Simulation summary

Crystal	Symmetry	Method	Calculated electronic band gap [eV]
V2CSi	Pmn21	optB88-vdW	0.00